Computed values

When an O atom (bonded to 2 Ga and 1 Zn; 2.87 Å from the defect) (the lower in coupling of 2 such) at an O vacancy holding one H (charge +1; as H on metal; the missing O was bonded to 1 Ga and 3 Zn; nearest metals Ga at 1.8 Å, Zn at 2.0 Å, Zn at 2.3 Å, Zn at 2.8 Å and Ga at 3.4 Å) in amorphous phase of In-Ga-Zn-O with 1:3:6 cation stoichiometry is calculated with r²SCAN (remark: such values missed their lab check; a learned potential made the glass), the quadrupole coupling C_Q of ¹⁷O is 4.86 MHz and the field-gradient asymmetry η is 0.42.
When a surface O atom (bonded to 3 Zr, and to Hf of the adsorbate; 0.3 Å below the adsorbate-free surface's top heavy atom) beside intact adsorbed HfI4 on clean (1̄11) face of ZrO₂ in the monoclinic phase (coverage 0.75 per nm²) is calculated with PBEsol ΔSCF on r2SCAN+rVV10 geometries (remark: its lab check passed, but had no case like this), the core-level O 1s binding energy (from the vacuum level of the adsorbate-free surface, calibrated to one measured line) is 535.38 eV and the core-level O 1s binding-energy shift (relative to the substrate's own line) is 0.04 eV.
We ran r²SCAN on zinc blende AlN co-doped with 12.5% Zn and 12.5% Ge on the cation sites (stress-free, one quasi-random Al36Zn6Ge6N48 cell) (remark: not checked against measurements) and found that its lattice constant a is 4.404 Å.
We ran HSE06 at r2SCAN's lattice on the H–H complex (Hᵢ–Hᵢ) in 3C-carborundum (F4̄3m, no. 216) (3C polytype, charge 0, Cs symmetry, local vibrational mode: the 2nd highest of 5, mainly a stretch of Si-H) and found that its harmonic wavenumber is 2278 cm-1.
When W at the coincidence interface of Ir(111) with bcc Ta(110) (one solute atom per 0.77 nm², matched at 6:5 surface cells, rotated by 19.5°, Ta strained by 0.8% and -1.3%) is calculated with r²SCAN (remark: not checked against measurements; an idealized interface, with no sites tried inside the Ta; the conductor would break within itself first), the free-surface segregation energy from a substitutional site in bulk Ir (negative if bound) (solute on the Ir fracture surface) is -0.39 eV.
When the recoil ejection of Si from the surface of rearranged form of amorphous Si3N4 with NH2 and NH, then modified (added HF: 3.4 per nm²) (kick along the outward normal to the Si atom and not to its ligands, which has 3 Si-N and 1 Si-F bonds to the surface or its ligands and lies 2.02 Å below the highest atom, 1.16 nm² cell at 0 K) is calculated with HSE06 on r2SCAN geometries (remark: not checked against measurements; a learned potential made the glass), the frozen-atom removal energy (to take neutral Si far away with every atom frozen) is 19.16 eV.
We ran PBE0-D3(BJ)/SMD//B3LYP-D4 on Ge-Ge bond cleavage by F⁻ in the germanium cluster model Ge(GeH₃)(OH)F-GeH₃ in water (3 further explicit waters, etchant at 1 mol/L, associative path) (remark: this method missed its lab check) and found that its Gibbs energy of the product complex relative to the separated reactants (25 °C) is 19.9 kJ/mol.
When the etch step (*Ge)2GeF2 + HF(g) + NH3(g) → (*Ge)GeF3 + *GeH + NH3(g) (HF breaking the Ge-Ge back bond, with NH3 as the proton's relay; once the site has reacted with 1 HF) on Ge(100)-2×1 with the dangling bond of every dimer atom saturated by one H (1.28 nm² cell) is calculated with rev-vdW-DF2//r2SCAN+rVV10 (remark: not checked against measurements), the co-adsorption energy of both molecules before reaction (negative if bound) is -1.16 eV, the reaction energy (from the separated reactants to the separated products) is 0.00 eV, the reaction energy (from the separated reactants to the adsorbed products, before desorption) is -0.30 eV and the desorption energy of the gaseous product is 0.30 eV.
When gaseous Ph (name: phenyl radical) is calculated with binary-encounter-Bethe (BEB) theory on G0W0 levels//ωB97X-D3(BJ) (remark: not checked against measurements), the electron-impact ionization rate coefficient (Maxwellian electrons, kT = 2 eV) is 4.6e-16 m³/s, the electron-impact ionization rate coefficient (Maxwellian electrons, kT = 3 eV) is 3.3e-15 m³/s, the electron-impact ionization rate coefficient (Maxwellian electrons, kT = 5 eV) is 2e-14 m³/s and the electron-impact ionization rate coefficient (Maxwellian electrons, kT = 10 eV) is 9.8e-14 m³/s.
When the Si–Mg complex (Si_In–Mg_In) in bixbyite diindium trioxide (Ia3̄, no. 206) (charge +1, spin 1/2, on the In site with 6 O at a mean 2.18 Å and the In site with 6 O at a mean 2.19 Å, about C1 symmetry, nucleus: Mg with 5 O at 2.06 to 2.15 Å, part of the defect, 2.13 Å from the atom with the most spin) is calculated with r2SCAN on HSE06 geometries (remark: a lower, rearranged state exists; the isotropic part lacks core polarization), the isotropic ²⁵Mg hyperfine coupling a is 2.24 MHz and the axial ²⁵Mg hyperfine coupling b (A∥ = a + 2b) is -0.21 MHz.
We ran r²SCAN on a Zn atom (neighbours O at 1.88, 1.89 and 1.91 Å; nearest metal Zn at 2.87 Å; 2.3 Å from the defect) at an O vacancy holding one H (charge 0; as H on metal; the missing O was bonded to 1 Ga and 2 Zn; nearest metals Ga at 1.9 Å, Zn at 2.0 Å, Zn at 2.3 Å, In at 2.8 Å and Zn at 3.5 Å) in amorphous phase of In-Ga-Zn-O with 1:1:4 cation stoichiometry (remark: not checked against measurements; a learned potential made the glass; it may ionize in a larger cell; the isotropic part lacks core polarization; this form is never the stable one in HSE06) and found that its isotropic ⁶⁷Zn hyperfine coupling is 15.6 MHz, its principal ⁶⁷Zn hyperfine value (smallest in size) is 14.1 MHz, its principal ⁶⁷Zn hyperfine value (middle in size) is 14.8 MHz and its principal ⁶⁷Zn hyperfine value (largest in size) is 17.9 MHz.
We ran PBEsol on Co diffusion along the (21-31) twin boundary in hcp Ru (remark: the same calculation in r2SCAN missed its lab check) and found that its migration barrier of the pair of substitutional Co and a vacancy on Ru sites (along [-12-1-3]) is 1.44 eV, its migration barrier of the pair of substitutional Co and a vacancy on Ru sites (in the plane, perpendicular to [-12-1-3]) is 2.26 eV, its migration barrier of the Co interstitial or interstitialcy (along [-12-1-3]) is 1.63 eV and its migration barrier of the Co interstitial or interstitialcy (in the plane, perpendicular to [-12-1-3]) is 2.18 eV.
We ran optB86b-vdW on r2SCAN geometries on Ni-site Sn in dinickel silicide (Ni₂Si) (Pnma, no. 62) (the lowest of the inequivalent sites) (remark: not checked against measurements) and found that its solution energy (against bulk Sn and bulk Ni) is 3.46 eV.
We ran transition-state theory with Eckart tunneling on ωB97M-V//ωB97X-D3(BJ) on the homogeneous gas-phase protolytic reaction between MoF₅I and HI producing MoF₄I₂ and HF (remark: this method missed its lab check on rates) and found that its log10 of the reaction probability per collision (100 °C, high-pressure limit) is -15.7, its log10 of the reaction probability per collision (200 °C, high-pressure limit) is -13.2, its log10 of the reaction probability per collision (300 °C, high-pressure limit) is -11.6 and its log10 of the reaction probability per collision (400 °C, high-pressure limit) is -10.4.
When atomic Ni on a single PtSe₂ sheet (1T polytype, isolated adatom) is calculated with transition-state theory on HSE06//r2SCAN+rVV10 with r2SCAN+rVV10's prefactor (remark: the same calculation in r2SCAN+rVV10 missed its lab check on barriers; only a scale, as the barrier is under 3 kT), the rate per path of hopping in the easiest direction (250 °C) is 4.3e+11 s⁻¹ and the rate per path of hopping in the easiest direction (400 °C) is 7.5e+11 s⁻¹.
We ran PBEsol on HSE06 geometries on the H–Al complex (Hᵢ–Al_Zr) in hafnium zirconate (HfZrO₄) (Pc, no. 7) (polar orthorhombic phase, Hf and Zr in alternate (001) planes, charge -1, spin 1/2, about C1 symmetry, nucleus: Al with 6 O at 1.88 to 2.04 Å, part of the defect, 3.91 Å from the atom with the most spin) (remark: this charge is never the stable one) and found that its quadrupole coupling eQVzz/h of ²⁷Al is 3.10 MHz and its net spin on the atom (in its Voronoi cell) is 0.000 electrons.